Simulation summary

ZrSi2-type LuGe2 by RPBE + Boltzmann transport (remark: the same calculation in r2SCAN missed its lab check) => electron mean free path at 295 K, as ρλ over the phonon-limited resistivity (along a) 5.49 nm, electron mean free path at 295 K, as ρλ over the phonon-limited resistivity (along b) 5.36 nm, electron mean free path at 295 K, as ρλ over the phonon-limited resistivity (along c) 5.75 nm, current-weighted electron mean free path at 295 K (along a) 5.83 nm, current-weighted electron mean free path at 295 K (along b) 5.71 nm, current-weighted electron mean free path at 295 K (along c) 6.02 nm
amorphous oxide with a metal composition of In:Ga:Zn = 1:3:6, Zn atom (bonded to 3 O at 1.83 to 1.90 Å), defect-free, quenched sample 3 by r²SCAN with semicore states (remark: such values missed their lab check; a learned potential made the glass) => quadrupole coupling C_Q of ⁶⁷Zn 58.1 MHz
zincite (zinc oxide), arsenic replacing zinc, charge +1, no free-carrier scattering, 1e20 defects/cm³, averaged over directions by r²SCAN + T-matrix and Boltzmann transport (remark: this method missed its lab check on dopants that give free carriers) => lattice thermal conductivity at 300 K (with only the defect's mass change) 47.7 W/(m K)
C16 Zr2Ni [I4/mcm] by r2SCAN => lattice constant a 6.471 Å, lattice constant c 5.244 Å; vs experimental value: a = 6.483, c = 5.267 Å (CuAl2 (C16) type, 298 K)
uncovered (110) face of molybdenum, surface Mo atom (bonded to 10 Mo, and to N and Ta of the adsorbate; 0.2 Å above the adsorbate-free surface's top heavy atom) beside reacted Ta(NMe2)5 (split into C8H24N4Ta (on Mo) and C2H6N (on Mo)), coverage 0.89 per nm² by r²SCAN on r²SCAN+rVV10 geometries (remark: other products may be lower) => Bader charge of Mo (ground state) 0.25 e, Bader charge of Mo (with the core hole, counting its charge) -0.19 e
IGZO [P2/m], chromium replacing gallium, Ga and Zn ordered in rows, charge +1, spin 1, about Cs symmetry, nucleus: O with 1 Cr at 1.81 Å, 1 Ga at 1.95 Å and 1 Zn at 2.06 Å, 1.81 Å from the atom with the most spin, mean of 2 alike by HSE06 => isotropic ¹⁷O hyperfine coupling a 2.02 MHz, axial ¹⁷O hyperfine coupling b (A∥ = a + 2b) -5.37 MHz, quadrupole coupling eQVzz/h of ¹⁷O 6.15 MHz, field-gradient asymmetry η 0.28, net spin on the atom (in its Voronoi cell) 0.008 electrons, net s spin on the atom (in its PAW sphere) -0.001 electrons
amorphous oxide with a metal composition of In:Ga:Zn = 1:1:2, O atom (bonded to 1 In and 2 Ga at 1.80 to 2.09 Å), defect-free, quenched sample 2 by LAK on r²SCAN geometries (remark: such values missed their lab check; a learned potential made the glass) => quadrupole coupling C_Q of ¹⁷O 3.44 MHz
clean (0001) facet of Ru, reaction acetone → C3H5O* + H* (by C-H scission), 1.01 nm² cell, gas at 10 Pa by transition-state theory on optB88-vdW//r²SCAN+rVV10 (remark: r2SCAN+rVV10 missed its lab check on sticking probabilities; assumes that the H is carried off) => log10 of the net rate per site in s⁻¹, ignoring competing reactions (150 °C) 4.5, log10 of the net rate per site in s⁻¹, ignoring competing reactions (250 °C) 4.2, log10 of the net rate per site in s⁻¹, ignoring competing reactions (350 °C) 3.6, log10 of the net rate per site in s⁻¹, ignoring competing reactions (450 °C) 3.0